Computed values

In-Lu co-doped wurtzite AlN with 4.17% In and 4.17% Lu on the cation sites, stress-free, one quasi-random Al44In2Lu2N48 cell by r²SCAN+rVV10 -> average QTAIM atomic charge of N -2.44 e